Calculated properties

## strontium monofluorophosphate(001) surface (P2₁/c), O-terminated, with OF beneath, from the bulk band edges
DFT-HSE06 results
electron affinity: 0.98 eV

## Ca(H2PO4)2·H2O (P-1), (-123) surface, ending in H over H (out of CaH4O5), O (out of HPO2), H2O (out of CaH4O5), O (out of PO2), PO (out of PO2), H, CaH2O4 (out of CaH4O5), HPO (out of HPO2), HPO2, CaH3O5 (out of CaH4O5) and PO2, from the bulk band edges
r2SCAN+rVV10 results
electron affinity: 0.97 eV

## C₄H₈CuN₄O₈(100) surface (C2/c), H-terminated, with CN beneath, from the bulk band edges
DFT-HSE06 results
electron affinity: 3.06 eV

## barium ditelluride(001) surface (Pnma), Ba-terminated, with Te beneath, from the bulk band edges
DFT-HSE06 results
electron affinity: 3.24 eV

## Bi₂TeO₆(001) surface (Cmce), terminated by a half-occupied layer of O, with O beneath, from the bulk band edges
DFT-HSE06 results
electron affinity: 4.97 eV

## Cd2Si2AsP3 (C2), (100) surface, ending in half a plane of P over CdSi, from the bulk band edges
DFT-r2SCAN results
electron affinity: 4.22 eV

## AgInTeSe(101) surface (I2₁2₁2₁), Ag-terminated, with Se beneath, from the bulk band edges
r2SCAN+rVV10 results
electron affinity: 4.94 eV

## gallium mononitride(21-30) surface, GaN-terminated, with GaN beneath, from the bulk band edges
DFT-r2SCAN results
electron affinity: 3.67 eV
experimental value: GaN (P63mc): electron affinity 4.1 eV (n-type)

## CaAgF₃(010) surface (Pnma), F-terminated, with Ca beneath, from the bulk band edges
DFT-r2SCAN results
electron affinity: 3.06 eV

## Na2CN2 (C2/m), (20-1) surface, ending in N over Na, from the bulk band edges
DFT-HSE06 results
electron affinity: 0.57 eV

## La2SiO4Se (Pbcm), (010) surface, ending in La over 2 O, from the bulk band edges
DFT-r2SCAN results
electron affinity: 1.21 eV

## Cu6Zn3As4S12 (R3), (11-20) surface, ending in S over Cu and ZnS, from the bulk band edges
DFT-r2SCAN results
electron affinity: 4.26 eV

## CuAlGeS₄(001) surface (I-4), terminated by a half-occupied layer of Ge, with 2 S beneath, from the bulk band edges
DFT-HSE06 results
electron affinity: 3.26 eV

## Nd₂Ta₂O₇Cl₂(40-1) surface (C2/m), Cl-terminated, with O beneath, from the bulk band edges
DFT-r2SCAN results
remark: 4f levels left out
electron affinity: 3.71 eV

## RuIn₃(100) surface (P4₂/mnm), RuIn₂-terminated, with RuIn₂ beneath, from the bulk band edges
DFT-r2SCAN results
electron affinity: 3.91 eV

## TiV₂O₄(100) surface (Fd-3m), V₂O₄-terminated, with Ti beneath, from the bulk band edges
DFT-HSE06 results
electron affinity: 1.94 eV

## β-NaFeO2-type cadmium germanium nitride(010) surface, N-terminated, with CdGe beneath, from the bulk band edges
DFT-r2SCAN results
electron affinity: 4.68 eV

## Ag₃CuIn₄Te₈(101) surface (P-4), AgCu-terminated, with 2 Te and Ag beneath, from the bulk band edges
DFT-HSE06 results
electron affinity: 4.38 eV

## actinium(III) chloride(10-10) surface (P6₃/m), Cl-terminated, with Cl and Ac beneath, from the bulk band edges
DFT-HSE06 results
electron affinity: 2.33 eV

## Ba₃SrTa₂O₉(01-12) surface (P-3m1), terminated by a half-occupied layer of O, with Ta beneath, from the bulk band edges
DFT-HSE06 results
electron affinity: 1.22 eV

## Ba₆SnNb₄O₁₈(10-17) surface (R-3m), BaO-terminated, with O and Ba beneath, from the bulk band edges
DFT-HSE06 results
electron affinity: 1.20 eV

## YCrO4 (I41/a), (001) surface, ending in 2 O over YCr, from the bulk band edges
DFT-HSE06 results
electron affinity: 5.02 eV

## Cu2HfTe3 (C2/m), (20-1) surface, ending in Te over Te and Hf, from the bulk band edges
DFT-HSE06 results
electron affinity: 4.22 eV

## Sr₃(BO₃)As(0001) surface (P6₃/mmc), terminated by a half-occupied layer of As, with Sr beneath, from the bulk band edges
DFT-r2SCAN results
electron affinity: 3.10 eV

## KYGeS₄(10-4) surface (P2₁), terminated by K (out of K₂Y₂), with S, a half-occupied layer of K₂Y₂, Ge, 3 S, S, 3 S, Ge, KY₂ (out of K₂Y₂) and Ge beneath, from the bulk band edges
r2SCAN+rVV10 results
electron affinity: 1.45 eV

## chalcopyrite ZnSnP2 (I-42d), (101) surface, ending in half a plane of P over Zn, from the bulk band edges
DFT-HSE06 results
electron affinity: 3.48 eV
experimental value: ZnSnP2 (chalcopyrite, I-42d): electron affinity 4.25 eV

## K₂MoO₃S(20-1) surface (C2/m), K-terminated, with KOS beneath, from the bulk band edges
DFT-HSE06 results
electron affinity: 1.29 eV

## β-tellurium(IV) oxide(010) surface, O-terminated, with Te, O and O beneath, from the bulk band edges
r2SCAN+rVV10 results
electron affinity: 3.92 eV

## Y₆FeSi₂S₁₄(10-10) surface (P3), terminated by a half-occupied layer of Fe, with S, S, Y and S beneath, from the bulk band edges
DFT-r2SCAN results
electron affinity: 3.74 eV

## Ag2GeO3 (P212121), (001) surface, ending in Ag over O, from the bulk band edges
DFT-HSE06 results
electron affinity: 5.77 eV

## Ca3In2P4 (Pnnm), (100) surface, ending in half a plane of Ca over In, from the bulk band edges
DFT-HSE06 results
electron affinity: 2.28 eV

## MgGaMoO4 (Imma), (001) surface, ending in Ga over Mo2O4, from the bulk band edges
r2SCAN+U results
electron affinity: 2.78 eV